First-principles data

| crystal | method | Ti-L bond length in the reactant (L = leaving ligand, bound through C) [angstrom] | total Mayer-Wiberg bond order to the leaving ligand | reciprocal of the compliance constant of the bond that breaks [N/m] | Bader charge of the leaving ligand in the reactant [e] | electronic dissociation energy to unrelaxed fragments [kJ mol⁻¹] |
|---|---|---|---|---|---|---|
| gas-phase reaction Ti(nPr)4 → Ti(nPr)3 + nPr | PBE0-D3(BJ) | 2.075 | 0.85 | 180 | -0.48 | 304 |
| gas-phase reaction TiEt4 → TiEt3 + Et | PBE0-D3(BJ) | 2.074 | 0.85 | 188 | -0.48 | 297 |